Computed values

| formula | symmetry | case | theory | remark | result |
|---|---|---|---|---|---|
| ordered In₀.₅Al₀.₅As₀.₂₅Sb₀.₇₅ | P4̄m2, no. 115 | neutral point defect Sb_{In}, relative to the pure elements, supercell of 32 atoms | r²SCAN | - | defect formation energy 1.90 eV |
| TaW₂VS₈ | P3m1, no. 156 | neutral native vanadium interstitial, relative to the pure elements, supercell of 36 atoms | rVV10 | doubtful: the cell's symmetry or starting geometry may have kept it from a lower structure | defect formation energy 2.33 eV |
| SrMn2Ge2 | I4/mmm | In substituting for Ge, 1 in 10 | PBEsol+DMFT | - | long-time d-shell moment in the paramagnet (maximum over sites) 3.486 Bohr magnetons; largest instantaneous d-shell moment m_inst 3.640 Bohr magnetons |
| ZrSeTe | - | Bi substituting for Se in a sheet, 1 in 12 | rev-vdW-DF2 | doubtful | vacuum work function 5.33 eV |
| AlB2-type MnB2 | P6/mmm | Mg substituting for Mn, 1 in 8 | r²SCAN | - | N(E) within ~0.4 eV of E_F 0.173 states/eV per atom; spin polarization ratio near the Fermi energy -8.79 %; total magnetic moment per cell 4.401 Bohr magnetons; highest spin magnetic moment among all atomic sites 3.306 Bohr magnetons |
| ordered Nb₃Al₀.₅Ga₀.₅C | Amm2, no. 38 | - | MS2 | doubtful: it includes the strain energy of another functional's geometry | formation enthalpy -0.53 eV per atom |
| kotulskite (PdTe) | - | point defect Mg_{Pd}, sublattice concentration 1/16 | r2SCAN+SOC | doubtful: it includes the strain energy of another functional's geometry | substitutional energy -0.73 eV |
| Sc₄Pb₂BaO₉ | R3̄m, no. 166 | - | HSE | doubtful: the cell and its end members may not have kept one structure | energy relative to the composition-weighted average of Ba₃Sc₄O₉ and Pb₃Sc₄O₉ in their R3̄m forms -32.55 meV atom⁻¹ |